{"compound": "PtPdCaGe2 (100) surface", "space_group": "I-4m2, no. 119", "system": "6.4 Å film", "method": "r2SCAN+SOC", "E_surf [J/m2]": 1.01}
{"compound": "Co2Pt", "space_group": "Pnma", "system": "(100) surface, 10.3 Å film", "method": "LDA", "remark": "doubtful: it includes the strain energy of another functional's geometry", "E_surf [J/m2]": 3.03}
{"compound": "HgCsBrI2 (001) surface", "space_group": "P21/m, no. 11", "system": "8.2 Å film", "method": "HISS", "remark": "doubtful: it includes the strain energy of another functional's geometry", "E_surf [J/m2]": 0.05}
{"compound": "AuPdLaCa (110) surface", "space_group": "F-43m, no. 216", "system": "5.1 Å film", "method": "r2SCAN+SOC", "E_surf [J/m2]": 0.73}
{"compound": "CaLa2Pd2", "space_group": "P4/mbm", "system": "(101) surface, 12.7 Å film", "method": "HSE06", "remark": "doubtful: it includes the strain energy of another functional's geometry", "E_surf [J/m2]": 0.94}
{"compound": "Ag4Al5", "space_group": "P-1", "system": "(010) surface, 8.5 Å film", "method": "PBEsol", "E_surf [J/m2]": 1.04}
{"compound": "Y3PdIn2Al3", "space_group": "P-62m", "system": "(10-10) surface, 18.5 Å film", "method": "PBEsol", "E_surf [J/m2]": 1.29}
{"compound": "Pt2CuZn", "space_group": "I4/mmm", "system": "(100) surface, 5.9 Å film", "method": "SOGGA", "remark": "doubtful: it includes the strain energy of another functional's geometry", "E_surf [J/m2]": 2.17}
{"compound": "Sc5Co", "space_group": "C2/m", "system": "(100) surface, 20.3 Å film", "method": "HSE06", "remark": "doubtful: it includes the strain energy of another functional's geometry", "E_surf [J/m2]": 1.16}
{"compound": "RuNb5 (110) surface", "space_group": "P4/mmm, no. 123", "system": "9.1 Å film", "method": "HSE06", "remark": "doubtful: it includes the strain energy of another functional's geometry", "E_surf [J/m2]": 2.54}
{"compound": "Sn2BaTe3 (010) surface", "space_group": "C2/c, no. 15", "system": "9.9 Å film", "method": "PBEsol", "E_surf [J/m2]": 0.25}
{"compound": "InTe (101) surface", "space_group": "I4/mcm, no. 140", "system": "10.8 Å film", "method": "PBEsol", "E_surf [J/m2]": 0.42}
{"compound": "VCaGe3 (10-10) surface", "space_group": "P63/mmc, no. 194", "system": "10.6 Å film", "method": "LDA", "remark": "doubtful: it includes the strain energy of another functional's geometry", "E_surf [J/m2]": 1.16}
{"compound": "AlCuNb (110) surface", "space_group": "I4mm, no. 107", "system": "12.2 Å film", "method": "r2SCAN+SOC", "E_surf [J/m2]": 1.96}
{"compound": "ordered SrMg0.5Zn0.5Bi2 (100) surface", "space_group": "I-4m2, no. 119", "system": "4.5 Å film", "method": "HSE06", "remark": "doubtful: it includes the strain energy of another functional's geometry", "E_surf [J/m2]": 0.41}
{"compound": "AlSb (100) surface", "space_group": "P42/mnm, no. 136", "system": "7.5 Å film", "method": "PBEsol", "E_surf [J/m2]": 0.17}